When Si (Fd-3m) is measured, the band gap is 1.12 eV (cubic, 298 K). diamond cubic elemental silicon was studied in WC, where its calculated bandgap energy equals 0.48 eV.